formula & symmetry & case & method & remark & result \\
\hline
fluorinated (111) surface of bixbyite In₂O₃ (10.1 F per nm²) & - & etch step *InF3 + *O + HF(g) + HF(g) → *InF3-F + *O-H + HF(g) (HF splitting its H-F bond over InF3 and O, with a second HF as the proton's relay), at a site with one In that starts bonded to O at 2.09, O at 2.17, O at 2.29, F at 2.11, F at 2.16 and F at 2.24 Å, 1.78 nm² cell & rev-vdW-DF2//r2SCAN+rVV10 & not checked against measurements; a higher saddle may lie on the way; a lower path may exist; a surface atom is also pulled from its site; the saddle covers only a later part of the step; the surface has many forms, and lower ones may exist & activation barrier relative to the adsorbed reactants 1.09 eV; E(TS) − E(separated reactants) -0.22 eV; overall activation energy (maximum energy rise from any state to any later state, desorption included) 1.16 eV \\
amorphous Ga-Zn-O with Ga:Zn = 5:1 & - & O atom (bonded to 3 Ga; 3.32 Å from the defect) at an O vacancy (charge 0; the missing O was bonded to 3 Ga; nearest metals Ga at 1.3 Å, Ga at 1.4 Å, Ga at 3.0 Å, Ga at 3.2 Å and Ga at 3.5 Å) & r2SCAN & not checked against measurements; a learned potential made the glass; includes a lasting rearrangement of the glass; with the core hole its sign may differ & initial-state oxygen 1s core-electron binding energy minus its mean value in the film without defects 0.45 eV; O 1s binding energy shift in the initial-state approximation, relative to the same atom without the defect 0.09 eV \\
4-atom Pd cluster on bare distorted cubic TaN(100) & - & unreacted with the surface & PBEsol & the same calculation in r2SCAN+rVV10 missed its lab check; a soft, vacancy-free slab, unlike the real crystal & heaped or upright minus flat-lying energy difference 0.42 eV \\
hydroxylated wurtzite ZnO(0001), with 5.6 bridging OH per nm² & - & intact adsorbed Hf(NMe2)4, coverage 0.92 per nm² & r2SCAN on r2SCAN+rVV10 geometries & the slab has an unscreened polarization field; a bond of the surface opens & vacuum level (VL) shift due to the adsorbate, referenced to the adsorbate-free surface 1.40 eV \\
Ti2AlN & P63/mmc & C trapped at a vacancy of N, C next to 6 Ti & RPBE on rescaled r2SCAN geometries & not checked against measurements; the lowest interstitial has a host atom off its site, which may take a high barrier to reach; in the undisturbed crystal it would dissolve less, bind to vacancies more strongly and perhaps move faster & binding energy of interstitial carbon to the vacancy excluding ZPE (positive for attraction) 3.38 eV; C–vacancy binding energy (relative to interstitial C, positive for attraction, with r2SCAN ZPE correction) 3.38 eV \\
bare InP(110) & - & surface P atom (bonded to In, and to 3 O of the adsorbate; 0.5 Å above the adsorbate-free surface's top heavy atom) beside reacted RuO4 (split into O3Ru (on In and P) and O (on In and P)), coverage 0.68 per nm² & PBEsol ΔSCF on r2SCAN+rVV10 geometries & its lab check passed, but had no case like this; other products may be lower & P 2p3/2 core-level binding energy (CLBE, from the surface's pre-adsorption vacuum level, aligned to one measured peak) 137.11 eV; P 2p3/2 CLS relative to the substrate component 3.60 eV \\
amorphous In-Ga-O with In:Ga = 1:5 & - & O atom (bonded to 3 Ga at 1.88 to 1.90 Å) (the higher in coupling of 2 such), defect-free, quenched sample 7 & r2SCAN & such values missed their lab check; a learned potential made the glass & oxygen-17 quadrupolar coupling C_Q 6.53 MHz; quadrupolar asymmetry 0.38 \\
non-crystalline In–Ga–Zn oxide with [In]:[Ga]:[Zn] = 2:1:3 & - & O atom (bonded to 1 In and 3 Zn; 2.87 Å from the defect) at an O vacancy holding two H (charge 0; as two H on metals; the missing O was bonded to 4 In; nearest metals In at 2.2 Å, In at 2.3 Å, In at 2.4 Å, In at 2.8 Å and Zn at 3.0 Å) & HSE06 on r2SCAN geometries & such values missed their lab check; a learned potential made the glass & oxygen-17 quadrupolar coupling C_Q -2.75 MHz \\